Simulation summary

one-shot HSE06 on r²SCAN+rVV10 orbitals and geometries predicts that a polar o-phase (Pca21) ZrO<sub>2</sub> (111) film with 5 layers of metal ions and vacuum on both sides (c as polar axis, both surfaces N-substituted, each with 1 × 2 N replacing 1 × 3 O per 46 Å²) (remark: this method missed its lab check; it may have no barrier to the lower form; only metastable; the k-mesh can miss a band edge) has an E<sub>vac</sub> − E<sub>VBM</sub>(bulk) at the positive polar surface of 7.94 eV and a bulk-referenced IP on the negative side of the polarization of 7.78 eV.